Within r2SCAN, LaBiGeN2O2 (P3m1) is found to have a volume per atom of 17.9 Å3/atom.
Within PBEsol, CaLa2O4 (Fd-3m) is found to have an electron effective mass m* of 0.88 m_e.
Within MS-PBEl, SrCu2GeSb2 (P-3m1) is found to have an E_f of -0.25 eV per atom.
Within PBEsol, TaTiMn (Imma) (on the lattice of TaVMn) is found to have a density of states within about 0.2 eV of the Fermi energy of 0.725 states/eV per atom.
Within HSEsol, MgZnSi (P63/mmc) is found to have a lowest zone-center optical phonon frequency (negative if imaginary) of -95.70 cm^-1.
cubic LaCuO3 was studied in HSE06, where its theoretical VBM–CBM gap equals 0.00 eV.
PtTaF6 (C2/m) was studied in vdW-DF3-opt2, where its density of states within about 0.2 eV of the Fermi energy equals 0.487 states/eV per atom.
Within rev-vdW-DF2, C18H4Cl4N4S4 (P-1) (at 2 GPa) is found to have a theoretical direct band gap of 1.222 eV.